First-principles data

Task: estimate the r2SCAN ΔSCF on r2SCAN+rVV10 geometries result for a Cl atom (bonded to 3 F, and to O of the surface) of intact adsorbed ClF3 on pristine anatase TiO2(101) (at a coverage of 0.86/nm²) (remark: not checked against measurements; at best metastable, as a reacted form is lower).
Answer: ΔBE_initial(Cl 2p3/2) vs. Cl bonded to 3 F in ClF3(g) -0.41 eV